Calculated properties

## Mg4Bi3 (space group I-43d, cubic)
r2SCAN+rVV10 results
formation enthalpy: -0.22 eV atom⁻¹

## SrGaSiH (space group P-3m1, trigonal)
HSE06 results
calculated E_g^dir: 0.97 eV

## CsSrLaWO6 (space group F-43m, cubic)
HSE06 results
calculated E_g^dir: 3.97 eV

## BaCaSi (space group Pnma, orthorhombic)
HSE06 results
calculated E_g^dir: 0.66 eV